{"formula": "cubic ordered Sn0.75Si0.25C", "sg": "P-43m", "case": "+0.8% biaxial strain in the (001) plane", "xc": "LDA", "cell volume per atom [Å3/atom]": 14.1}
{"formula": "tetragonal ordered Mg0.5Cd0.25Zn0.25O", "sg": "P4/mmm", "case": "-1.5% biaxial strain in the (100) plane", "xc": "MACE-MPA-0 (machine-learned potential)", "cell volume per atom [Å3/atom]": 10.9}